Calculated properties

1. GaP, magnesium–zinc complex (Mg_Ga–Zn_Ga), charge -1, spin 1/2, about Cs symmetry: r2SCAN on HSE06 geometries (remark: probably depends on the cell's size) net unpaired spin on all gallium atoms combined 0.05 electrons, net unpaired spin on all magnesium atoms combined 0.03 electrons, net unpaired spin on all phosphorus atoms combined 0.89 electrons, net unpaired spin on all zinc atoms combined 0.03 electrons